single Cu adatom on Mo(110) with Pb in a quarter of its top layer
functional: r2SCAN+rVV10
remark: the added element's arrangement is assumed
d(ad–Mo), shortest, most stable site: 2.56 Å
vertical adatom height in the most favourable adsorption site, referenced to the clean surface's outermost atom: 1.02 Å
Bader partial charge at the energetically preferred site: -0.26 e
absolute Hirshfeld spin moment of the adatom at its most stable site: 0.00 μ_B